Simulation summary

PW91 gives rock-salt MgO (001) (slab thickness = 6.3 Å) an E_surf of 0.9 J m-2. In the lab, it shows a surface energy of 1.15 J/m² (rock-salt, (001) face). PBEsol gives the (11-20) surface of Mg3P2 in P-3m1 (10.3 Å film) an E_surf of 1.0 J m-2. PBE predicts that HfTiO4 (010) in P21/m, No. 11 (slab thickness = 3.8 Å) has an E_vac − E_CBM of 3.4 eV. PBE predicts that MgGaAlO4 in Imma, No. 74 has a computed largest eigenvalue gap in the neighborhood of the Fermi level of 4.012 eV and a computed HOMO-LUMO gap of 4.012 eV. PBEsol gives GeSiO4 (110) in C2221, No. 20 (slab thickness = 10.0 Å) an ionization energy of 8.1 eV. PET-OMAD-S (machine-learned potential) gives the (100) surface of In2GaN3 in Cmc21 (5.2 Å film) an E_surf of 1.6 J m-2. PBEsol gives a thin (111)-oriented layer of PtSn2 (ca. 11 Å thick, outermost tin exchanged for ruthenium) a mean distance to the closest neighbouring atom of 2.691 Å, a height difference Δz between the highest and lowest atoms of 7.391 Å and a dNN between a substituted site and the rest of the film of 2.637 Å. LAK gives the (100) surface of Li3Cl2I in I4/mmm (7.8 Å film) (remark: doubtful: it includes the strain energy of another functional's geometry) an E_surf of 0.2 J m-2. PBE predicts that a two-dimensional crystal of Bi3SbTe4Se2 has an E_vac − E_CBM of 4.6 eV. LAK gives HfZrSe4 (100) in I-4m2, No. 119 (slab thickness = 5.3 Å) an ionization energy of 6.1 eV. PBEsol predicts that the (110) surface of MgTe in Fm-3m (8.4 Å film) has an E_surf of 0.5 J m-2. optB88-vdW predicts that a two-dimensional crystal of TiBr3 in R-3, No. 148 (thickness 1 layer) has a workfunction of 5.1 eV. PBE+D3(BJ) predicts that a two-dimensional crystal of TaNbS4 in P2/m, No. 10 (2L) has a computed Eg of 0.0 eV. MS2 gives KNaLi2Te2 (110) in Pmma, No. 51 (slab thickness = 9.3 Å) an E_vac − E_CBM of 1.9 eV. HSE06+D3(BJ) gives Mg2Cd2STe3 in Pmm2 a computed largest eigenvalue gap in the neighborhood of the Fermi level of 1.962 eV and a computed HOMO-LUMO gap of 1.962 eV. PET-OMat-S (machine-learned potential) predicts that a Cl-for-S substitution (Cl_S) (4-fold site) in CuCrS2 in R3m, No. 160 (1/14 substitution) has a ΔE_sub of 0.2 eV.